Crystal & Space group & System & Method & Remark & Result \\
\hline
Rb4CdPu3O12 & Im-3m & - & r2SCAN shifted to the HSE06 gap & - & refractive index at long wavelengths 2.36; electronic permittivity 5.57; refractive index at 589 nm 3.52; onset of direct absorption at 1 per μm 2.05 eV; computed onset above band gap 0.05 eV; onset of direct absorption at 10 per μm 2.08 eV \\
Ca3LaMn4O12 & Pm, No. 6 & - & hybrid DFT (HSE06) & - & computed gap of one spin 3.89 eV \\
SrPd3Tl2 & P6/mmm, No. 191 & - & DFT (r2SCAN) & - & electrons per atom (filled shells, Pd 4d) 9.4; band centre from the Fermi level (filled shells, Pd 4d) -2.79 eV; electrons per atom (filled shells, Tl 6s) 1.4; band centre from the Fermi level (filled shells, Tl 6s) -7.20 eV; electrons per atom (filled shells, Tl 6p) 2.2; band centre from the Fermi level (filled shells, Tl 6p) -2.81 eV \\
Y3AuGa12 & P4/mmm, No. 123 & - & DFT (r2SCAN) & - & interband ε2 (0.5 eV) 80; interband ε2 (0.75 eV) 62; interband ε2 (1 eV) 58; interband ε2 (1.25 eV) 61; interband ε2 (1.5 eV) 48; interband ε2 (2 eV) 34 \\
HfRhPdAl & F-43m & - & DFT (r2SCAN) & - & mean Bader charge (Hf) 1.76 e; mean Bader charge (Rh) -1.78 e; mean Bader charge (Pd) -1.39 e; mean Bader charge (Al) 1.40 e \\
EuHf(AsO4)2 & C2, No. 5 & - & DFT (r2SCAN) & - & nearest neighbours (As–O) 1.66 Å; nearest neighbours (Hf–O) 2.03 Å; nearest neighbours (Eu–O) 2.57 Å \\
Ba2CeNpS6 & P2_1/c, No. 14 & - & r2SCAN+rVV10 & - & nearest neighbours (Np–S) 2.66 Å; nearest neighbours (Ce–S) 2.69 Å; nearest neighbours (Ba–S) 3.15 Å \\
Cr5Te6Se2 & C2/m & - & DFT (r2SCAN) & - & plasma frequency 2.15 eV; rms Fermi velocity 3.80 ×10⁵ m/s; resistivity times mean free path 43.3 ×10⁻¹⁶ Ω m²; lowest plasma frequency 2.02 eV; highest plasma frequency 2.35 eV; resistivity times mean free path along best axis 35.5 ×10⁻¹⁶ Ω m² \\
SrIn6Sn5 & Immm, No. 71 & - & DFT (r2SCAN) & - & density 6.84 g/cm³ \\
wolframite-type NaScW2O8 & - & - & r2SCAN+SOC & - & r2SCAN gap with the coupling 3.66 eV \\
CaRhAl11 & C2/m & - & DFT (r2SCAN) & metallic, and in good metals electrons carry most of the heat & bulk over shear modulus 2.04; longitudinal sound speed 6.73 km/s; transverse sound speed 3.67 km/s; mean sound speed 4.09 km/s; Debye temperature 475 K; minimum lattice thermal conductivity 1.2 W/(m K) \\
La & R-3m, No. 166 & - & DFT (r2SCAN) & - & electrons per atom (filled shells, La 5d) 2.3; band centre from the Fermi level (filled shells, La 5d) -0.88 eV; electrons per atom (filled shells, La 4f) 0.1; band centre from the Fermi level (filled shells, La 4f) -0.56 eV \\
MnTiS4 & P2/m & - & r2SCAN+rVV10 & - & largest spin moment within a sphere 2.92 μB \\
Ni2MnSnO6 & R3, No. 146 & - & r2SCAN+U & - & field gradient Vzz (Mn) 0.36 ×10²¹ V/m²; field gradient's asymmetry (Mn) 0.00; quadrupole coupling size (Mn) 2.89 MHz; highest NQR line (Mn) 0.868 MHz; field gradient Vzz (Sn) 2.35 ×10²¹ V/m²; field gradient's asymmetry (Sn) 0.00 \\
Fr2RuF6 & P-3m1 & 99Ru Mössbauer spectrum & DFT (r2SCAN) & - & isomer shift against Ru metal (Ru) -0.33 mm/s; quadrupole coupling (Ru) 1.95 mm/s; field gradient Vzz (Ru) 25.1 ×10²¹ V/m²; field gradient's asymmetry (Ru) 0.09 \\
Sr5Ag4In & P4/mmm, No. 123 & - & DFT (r2SCAN) & - & states at the Fermi level per eV per atom of its element (Sr 4d) 0.85; states at the Fermi level per eV per atom of its element (Ag 4d) 0.029; states at the Fermi level per eV per atom of its element (In 5s) 0.036; states at the Fermi level per eV per atom of its element (In 5p) 0.72 \\
Ti3NbIn2 & Cmmm, No. 65 & - & DFT (r2SCAN) & - & formation energy -0.23 eV per atom \\
VWO4 & P-1 & - & r2SCAN+U & - & volume 10.9 Å³ per atom \\
Co2RuInC & P4/mmm & - & DFT (r2SCAN) & - & absorption of a small sphere in water (400 to 700 nm) 16 μm²/μm³; absorption of a small sphere in water (700 to 1350 nm) 3.5 μm²/μm³ \\
In6S7 & P2_1/m, No. 11 & - & DFT (r2SCAN) & - & electron mass (along b) 0.31 m_e; electron mass (at 2° from [10−1]) 0.43 m_e; electron mass (at 27° from the normal to the bc plane) 0.74 m_e \\
NaEuAsS4 & Ama2 & - & hybrid DFT (HSE06) & - & computed band gap 1.38 eV \\
SrYSe2 & R-3m, No. 166 & - & r2SCAN+rVV10 & - & nearest neighbours (Y–Se) 2.90 Å; nearest neighbours (Sr–Se) 3.06 Å \\
spinel TiS2 & - & - & DFT (r2SCAN) & - & absorption of a small sphere in water (400 to 700 nm) 16 μm²/μm³; absorption of a small sphere in water (700 to 1350 nm) 3.7 μm²/μm³ \\
LiCoInF6 & P4_2nm, No. 102 & - & hybrid DFT (HSE06) & - & computed least direct gap 4.44 eV \\